First-principles data

When monoclinic YMoN3 (P2_1/m) (evaluated at temperature T = 600 K) is calculated with DFT (r2SCAN), the phonon thermal conductivity along the a axis is 5.4 W/(m K), the κ_L,b is 10 W/(m K) and the lattice thermal conductivity along the c axis is 5.0 W/(m K).
We ran r2SCAN+rVV10 on monoclinic K3Ca2UTe6 (C2/m) (evaluated at temperature T = 300 K) and found that its phonon thermal conductivity along the a axis is 2.3 W/(m K), its κ_L,b is 1.9 W/(m K) and its lattice thermal conductivity along the c axis is 1.6 W/(m K).
We ran r2SCAN+rVV10 on tetragonal Cd5TeS4 (I-4m2) (evaluated at temperature T = 300 K) and found that its κ_ph is 3.5 W/(m K), its isotopically pure lattice thermal conductivity is 3.6 W/(m K), its polycrystalline lattice thermal conductivity (100 nm grain size) is 2.3 W/(m K), its lattice thermal diffusivity (D_lat) is 2.4 mm²/s, its isochoric volumetric heat capacity is 1.45 MJ/(m³ K) and its specific-heat-weighted anharmonic phonon linewidth in percent of frequency is 1.5.
When orthorhombic CsCuO2 (Cmcm) (evaluated at temperature T = 300 K) is calculated with DFT (r2SCAN), the κ_ph is 4.7 W/(m K), the isotopically pure lattice thermal conductivity is 4.8 W/(m K), the polycrystalline lattice thermal conductivity (100 nm grain size) is 4.2 W/(m K), the lattice thermal diffusivity (D_lat) is 3.1 mm²/s, the isochoric volumetric heat capacity is 1.52 MJ/(m³ K) and the specific-heat-weighted anharmonic phonon linewidth in percent of frequency is 4.0.
We ran DFT (r2SCAN) on MgHfNi2Bi2 (I-42d) (at 300 K) and found that its phonon thermal conductivity along the a axis is 7.6 W/(m K), its κ_L,b is 7.6 W/(m K) and its lattice thermal conductivity along the c axis is 6.7 W/(m K).
We ran r2SCAN+U on TaVO4 (P21/c) (at 300 K) and found that its κ_ph is 12 W/(m K), its isotopically pure lattice thermal conductivity is 12 W/(m K), its polycrystalline lattice thermal conductivity (100 nm grain size) is 8.6 W/(m K), its lattice thermal diffusivity (D_lat) is 4.2 mm²/s, its isochoric volumetric heat capacity is 2.80 MJ/(m³ K) and its specific-heat-weighted anharmonic phonon linewidth in percent of frequency is 2.0.
We ran DFT (r2SCAN) on LiSi2N3 (Cmc21) (at 300 K) and found that its κ_ph is 62 W/(m K), its isotopically pure lattice thermal conductivity is 65 W/(m K), its polycrystalline lattice thermal conductivity (100 nm grain size) is 27 W/(m K), its lattice thermal diffusivity (D_lat) is 25 mm²/s, its isochoric volumetric heat capacity is 2.45 MJ/(m³ K) and its specific-heat-weighted anharmonic phonon linewidth in percent of frequency is 0.39.
We ran DFT (r2SCAN) on SmOF (R-3m) (at 600 K) and found that its phonon thermal conductivity along the a axis is 4.2 W/(m K), its κ_L,b is 4.2 W/(m K) and its lattice thermal conductivity along the c axis is 2.8 W/(m K).
We ran r2SCAN+rVV10 on orthorhombic Sr5Sn2P6 (Pbam) (evaluated at temperature T = 600 K) and found that its κ_ph is 1.6 W/(m K), its isotopically pure lattice thermal conductivity is 1.6 W/(m K), its polycrystalline lattice thermal conductivity (100 nm grain size) is 1.3 W/(m K), its lattice thermal diffusivity (D_lat) is 1.0 mm²/s, its isochoric volumetric heat capacity is 1.52 MJ/(m³ K) and its specific-heat-weighted anharmonic phonon linewidth in percent of frequency is 3.4.
We ran DFT (r2SCAN) on rhombohedral GaAl7O12 (R-3) (evaluated at temperature T = 300 K) and found that its κ_ph is 19 W/(m K), its isotopically pure lattice thermal conductivity is 19 W/(m K), its polycrystalline lattice thermal conductivity (100 nm grain size) is 9.8 W/(m K), its lattice thermal diffusivity (D_lat) is 6.2 mm²/s, its isochoric volumetric heat capacity is 3.10 MJ/(m³ K) and its specific-heat-weighted anharmonic phonon linewidth in percent of frequency is 0.88.
We ran r2SCAN+U on CaNi2Fe(PO4)3 (Imma) (at 600 K) and found that its κ_ph is 2.0 W/(m K), its isotopically pure lattice thermal conductivity is 2.0 W/(m K), its polycrystalline lattice thermal conductivity (100 nm grain size) is 1.7 W/(m K), its lattice thermal diffusivity (D_lat) is 0.63 mm²/s, its isochoric volumetric heat capacity is 3.15 MJ/(m³ K) and its specific-heat-weighted anharmonic phonon linewidth in percent of frequency is 4.9.
We ran r2SCAN+U on rhombohedral Ba4YMn3O12 (R-3m) (evaluated at temperature T = 600 K) and found that its κ_ph is 1.2 W/(m K), its isotopically pure lattice thermal conductivity is 1.2 W/(m K), its polycrystalline lattice thermal conductivity (100 nm grain size) is 1.2 W/(m K), its lattice thermal diffusivity (D_lat) is 0.43 mm²/s, its isochoric volumetric heat capacity is 2.81 MJ/(m³ K) and its specific-heat-weighted anharmonic phonon linewidth in percent of frequency is 5.2.
We ran DFT (r2SCAN) on trigonal NaLiNb2Se4 (P-3m1) (evaluated at temperature T = 600 K) and found that its κ_ph is 3.9 W/(m K), its isotopically pure lattice thermal conductivity is 4.0 W/(m K), its polycrystalline lattice thermal conductivity (100 nm grain size) is 3.1 W/(m K), its lattice thermal diffusivity (D_lat) is 1.9 mm²/s, its isochoric volumetric heat capacity is 2.10 MJ/(m³ K) and its specific-heat-weighted anharmonic phonon linewidth in percent of frequency is 4.8.
When monoclinic Ba2MgGa2As4 (C2/m) (evaluated at temperature T = 300 K) is calculated with r2SCAN+rVV10, the phonon thermal conductivity along the a axis is 0.90 W/(m K), the κ_L,b is 1.9 W/(m K) and the lattice thermal conductivity along the c axis is 1.0 W/(m K).
When BeGaAlSe4 (I-4) (at 300 K) is calculated with DFT (r2SCAN), the κ_ph is 13 W/(m K), the isotopically pure lattice thermal conductivity is 14 W/(m K), the polycrystalline lattice thermal conductivity (100 nm grain size) is 6.0 W/(m K), the lattice thermal diffusivity (D_lat) is 7.9 mm²/s, the isochoric volumetric heat capacity is 1.64 MJ/(m³ K) and the specific-heat-weighted anharmonic phonon linewidth in percent of frequency is 0.65.
When Ba3SrRhO6 (R-3c) (at 300 K) is calculated with DFT (r2SCAN), the κ_ph is 3.7 W/(m K), the isotopically pure lattice thermal conductivity is 3.7 W/(m K), the polycrystalline lattice thermal conductivity (100 nm grain size) is 2.8 W/(m K), the lattice thermal diffusivity (D_lat) is 1.7 mm²/s, the isochoric volumetric heat capacity is 2.17 MJ/(m³ K) and the specific-heat-weighted anharmonic phonon linewidth in percent of frequency is 2.6.